Simulation summary

Crystal  System  Method  d_min(Ag-Ru) [Å]  Q_Bader of solute Ag [e]  Normal expansion relative to the clean grain boundary [Å]
Ag at the (11-22)[1-100] symmetric tilt boundary in hexagonal close-packed Ru  taking the place of ruthenium atoms, 4.23 solute atoms per square nanometre  r2SCAN  2.65  -0.10  0.07